Simulation summary

Crystal; Symmetry; Functional; Result
Ca2LuNbO6; P21/c; DFT (r2SCAN); "mean Bader basin volume V_Bader of Ca 11.8 Å^3; mean Bader basin volume V_Bader of Lu 11.5 Å^3; mean Bader basin volume V_Bader of Nb 8.8 Å^3; mean Bader basin volume V_Bader of O 14.0 Å^3"
La₆GeN₄; Cmcm, No. 63; DFT (r2SCAN); "Vzz at the Ge nucleus 4.86 ×10²¹ V/m²; asymmetry parameter η of the Ge EFG tensor 0.55; absolute value of eQV_zz/h at the germanium nucleus 23.0 MHz; highest zero-field quadrupole resonance frequency of the Ge nuclei 3.74 MHz"
MgCu₂Zn₄; I4/mmm, No. 139; DFT (r2SCAN); "ε2 at 0.5 eV excluding the intraband (Drude) term 67; ε2 at 0.75 eV excluding the intraband (Drude) term 40; ε2 at 1 eV excluding the intraband (Drude) term 40; ε2 at 1.25 eV excluding the intraband (Drude) term 36; ε2 at 1.5 eV excluding the intraband (Drude) term 29; ε2 at 2 eV excluding the intraband (Drude) term 19"
Rb₃U₃GeSe₈; R3̄m, No. 166; r2SCAN+rVV10; degree of transport spin polarisation 100 %
CeTaO₄ (cerium orthotantalate); I4₁/a, No. 88; r2SCAN+U; "hull distance 17 meV per atom; calculated density 7.70 g/cm^3"
FeNi9Si2; P4/mmm; DFT (r2SCAN); "mean Bader charge on iron atoms 0.55 e; mean Bader charge on nickel atoms -0.15 e; mean Bader charge on silicon atoms 0.42 e"
HfTaMnRu; P4mm; DFT (r2SCAN); "mean Bader charge on hafnium atoms 1.39 e; mean Bader charge on tantalum atoms 0.96 e; mean Bader charge on manganese atoms -0.88 e; mean Bader charge on ruthenium atoms -1.46 e"
Cs₃HgCd₂F₉; P3̄m1, No. 164; r2SCAN shifted to the HSE06 gap; "direct absorption edge (α = 1 μm⁻¹) 5.57 eV; calculated absorption onset energy minus bandgap 1.48 eV; direct absorption edge (α = 10 μm⁻¹) 6.05 eV; α_dir(589 nm) 0.00 per μm; ideal PCE at 0.5 μm absorber thickness (direct transitions only) 0.0 %"